First-principles data

HSE06 on r2SCAN geometries predicts that an O atom (bonded to 4 Ga; to 3 Ga without the defect; 2.53 Å from the defect) at an O vacancy holding two H (charge 0; as two H on metals; the missing O was bonded to 3 Ga; nearest metals Ga at 1.8 Å, Ga at 2.1 Å, Ga at 2.2 Å, Ga at 3.1 Å and Zn at 3.4 Å) in amorphous Ga-Zn oxide (Ga:Zn = 5:1) (remark: such values missed their lab check; a learned potential made the glass; the sign means little, as η is near 1) has a ¹⁷O NMR quadrupolar coupling parameter C_Q of -1.66 MHz.
HSE06 on r2SCAN geometries predicts that an O atom (bonded to 1 Ga and 3 Zn; 2.99 Å from the defect) at interstitial H (charge -1; as a hydroxyl; nearest metals Zn at 2.4 Å, Zn at 2.6 Å, Zn at 2.7 Å, Zn at 2.7 Å and Zn at 2.7 Å) in amorphous oxide of Ga and Zn in the atomic ratio 1:5 (remark: such values missed their lab check; a learned potential made the glass; metals trap two of the electrons, and in HSE06 such forms are almost never as stable as charge +1; includes a lasting rearrangement of the glass) has a ¹⁷O NMR quadrupolar coupling parameter C_Q of -3.63 MHz.
HSE06 on r2SCAN geometries gives an O atom (bonded to 1 In and 2 Ga; 2.17 Å from the defect) at an O vacancy (charge +2; the missing O was bonded to 1 In and 3 Ga; nearest metals Ga at 2.2 Å, Ga at 2.3 Å, Ga at 2.3 Å, In at 2.7 Å and Ga at 3.0 Å) in amorphous oxide of In and Ga in the atomic ratio 1:1 (remark: such values missed their lab check; a learned potential made the glass) a ¹⁷O NMR quadrupolar coupling parameter C_Q of 5.51 MHz.
HSE06 on r2SCAN geometries predicts that an O atom (bonded to 2 In and 2 Zn at 1.94 to 2.15 Å) in a-In–Ga–Zn–O with cation ratio In:Ga:Zn = 5:1:6 (sample 6, generated by quenching, no defect introduced) (remark: such values missed their lab check; a learned potential made the glass) has a ¹⁷O NMR quadrupolar coupling parameter C_Q of -3.46 MHz.